First-principles data

Q: What does PBEsol on HSE06 bands with spin–orbit coupling give for ScGaAl2N4 [Cmmm] (+1.2% uniaxial strain parallel to [100])?
A: The orientation-averaged electron mobility at 300 K is 217.6 cm²/Vs, the electron mobility along the stress direction at 300 K is 320.4 cm²/Vs, the mean electron mobility transverse to the applied stress at 300 K is 166.2 cm²/Vs, the μp at 300 K (isotropic average) is 82.52 cm²/Vs, the hole mobility along the stress direction at 300 K is 80.93 cm²/Vs and the mean hole mobility transverse to the applied stress at 300 K is 83.31 cm²/Vs.

Q: What does r2SCAN give for Al5P3As2 [R3m] (+1.2% biaxial strain in the (0001) plane)?
A: The εzz (z normal to the (0001) plane) is -0.581 %.

Task: estimate the PBEsol result for Mg3ZrRh4 [P4/mmm].
Answer: atomic volume 15.2 Å³/atom

Q: What does r2SCAN give for PdAu2Sn4 [R-3m] (+3% uniaxial strain parallel to [0001])?
A: The mean strain normal to the load axis is -1.027 %.

Q: What does PBEsol give for MgAu2S4 [I41/a] (remark: doubtful)?
A: The average high-frequency dielectric constant is 12.82 and the directionally averaged long-wavelength refractive index is 3.581.

Task: estimate the LDA result for Al3AsSb2 [P3m1].
Answer: me* 0.11 m0

Q: What does r2SCAN give for Pt3IrSi2 [P-4m2]?
A: The atomic volume is 15.1 Å³/atom.

Q: What does SG4 give for Mg2Sc2Cu3Zn [P-4m2]?
A: The atomic volume is 16.1 Å³/atom.

Task: estimate the r2SCAN result for ordered Ge0.5Si2.5C [Pmm2].
Answer: heat of formation 0.21 eV/atom

Task: estimate the PBEsol result for ordered Sn0.6Ge0.2Si0.2 [R3m].
Answer: wavenumber of the lowest-lying optical phonon at the Brillouin zone centre (negative if imaginary) 28.85 1/cm

Q: What does PBEsol give for Ti2Au2In3Ga [Fmmm]?
A: The compression modulus is 116 GPa.

Q: What does HSE06 give for RhCo2Sn [P4/mmm]?
A: The electronic DOS in a window of about ±0.2 eV centered on the Fermi energy is 0.333 states/eV per atom, the spin polarization near EF is -16.32 %, the c11 is 51.63 GPa, the c12 is 268.1 GPa, the c13 is 118.3 GPa and the c33 is 50.65 GPa.

Q: What does HSEsol give for MnPt8 [I4/mmm]?
A: The magnetization M is 0.75 μB/atom.

Task: estimate the PBEsol result for In3NPSb [P3m1] (remark: without LO-TO splitting).
Answer: maximum zone-center phonon frequency (no LO-TO splitting) 483 1/cm

Q: What does TM give for IrAl3 [Pm-3n]?
A: The atomic volume is 14.3 Å³/atom.

Task: estimate the r2SCAN result for WSi [P4/nmm].
Answer: lattice parameter a 3.167 Å, c-axis length 5.578 Å, density ρ 12.58 g/cm³ and average nearest-neighbour interatomic distance 2.567 Å

Task: estimate the PBEsol result for LaInS2 [P63/mmc].
Answer: atomic volume 27.7 Å³/atom

Task: estimate the vdW-DF2 result for monoclinic fergusonite LuNbO4.
Answer: computed minimum vertical band gap 3.652 eV

Task: estimate the HSE06 result for GdSiO [C2/m].
Answer: heat of formation -2.19 eV/atom

Task: estimate the HLE17 result for KAuO2 [C2/m].
Answer: computed minimum vertical band gap 1.995 eV

Task: estimate the r2SCAN result for BaSrHf3Se8 [Cm] (remark: doubtful).
Answer: hole effective mass (harmonic mean over directions) 0.794 m0

Task: estimate the PET-MAD-S 1.6 (machine-learned potential) result for BaCdGaGe2 [I-4m2] (remark: doubtful: it relaxed to a cell whose proportions differ from the given one's by over 8%).
Answer: c44 18.80 GPa, Poisson's ratio (Hill) 0.365, longitudinal sound speed in the polycrystalline material 3.273 km s⁻¹, transverse sound velocity vt of the polycrystalline aggregate 1.507 km s⁻¹ and Debye temperature (elastic) 174.4 K

Task: estimate the r2SCAN result for ordered Sn0.5Ge0.5O2 [I-4m2] (under biaxial strain of -2.4% in the (001) plane).
Answer: lattice parameter a 3.771 Å, c-axis length 9.965 Å, density ρ 5.984 g/cm³, average nearest-neighbour interatomic distance 1.913 Å, shortest Ge–neighbor distance in the first coordination shell 1.886 Å and distance from germanium to the furthest atom in its first coordination sphere 1.920 Å

Q: What does r2SCAN give for wurtzite CdSe [P63mc] ((11-20) in-plane biaxial strain of -1.5%, no out-of-plane cell relaxation)?
A: The average nearest-neighbour interatomic distance is 2.630 Å, the shortest Se–neighbor distance in the first coordination shell is 2.630 Å and the distance from selenium to the furthest atom in its first coordination sphere is 2.635 Å.

Task: estimate the r2SCAN result for MgCdO2 [C2/c].
Answer: heat of formation -1.91 eV/atom

Task: estimate the r2SCAN result for AgH3NBr [P21/m].
Answer: average high-frequency dielectric constant 3.447 and directionally averaged long-wavelength refractive index 1.857

Task: estimate the r2SCAN result for ordered ZnSe0.75Te0.25 [P3m1].
Answer: wavenumber of the lowest-lying optical phonon at the Brillouin zone centre (negative if imaginary) 38.52 1/cm, direction-averaged lattice contribution to the thermal conductivity at 300 K 11.35 W/mK, κL (⊥ c, 300 K) 12.15 W/mK, c-axis phonon thermal conductivity κph at T = 300 K 9.736 W/mK and isotopically pure lattice thermal conductivity κ_pure at 300 K, averaged over x, y and z 11.91 W/mK

Task: estimate the PET-OMAD-S (machine-learned potential) result for InAl3N4 [Pm].
Answer: compression modulus 177 GPa

Task: estimate the LDA result for ordered ZnS0.6Te0.4 [C2] (+3% uniaxial strain parallel to [010]).
Answer: atomic volume 22.0 Å³/atom

Q: What does r2SCAN+D3(BJ)-ATM give for BaSrPtZn [R3m]?
A: The electronic DOS in a window of about ±0.2 eV centered on the Fermi energy is 0.609 states/eV per atom.

Q: What does PBEsol give for Cu3TaSe4 [P-43m]?
A: The Poisson's ratio (Hill) is 0.409, the longitudinal sound speed in the polycrystalline material is 3.785 km s⁻¹, the transverse sound velocity vt of the polycrystalline aggregate is 1.483 km s⁻¹ and the Debye temperature (elastic) is 180.7 K.

Task: estimate the r2SCAN+D3(BJ)-ATM result for MgCd3S3Se [Pm].
Answer: me* 0.18 m0